DFT results

SiCl4 on α-quartz SiO2(0001) with 9.7 F per nm² (undissociated, 0.70 molecules/nm²) was studied in ωB97M-V//r2SCAN+rVV10 (remark: not checked against measurements), where its energy of adsorption, negative when adsorption is favorable equals -0.31 eV.